According to r2SCAN+rVV10//rev-vdW-DF2, the step acac → CH₃C(O)CHC(CH₂)O + H with all species adsorbed on molybdenum (321) (acac: acetylacetonate) (remark: not checked against measurements) has a ΔE of reaction with adsorbates at infinite separation of -0.77 eV. At the r2SCAN+rVV10//rev-vdW-DF2 level, conversion of the ring substituent C(C)(CH₂) to C(C)(CH) in adsorbed cyclo[C(C(C)(CH₂))CHCHCCHCH] by O*, with formation of OH*, on Ru(10-11) (remark: not checked against measurements) shows a ΔE of reaction with adsorbates at infinite separation of 0.51 eV.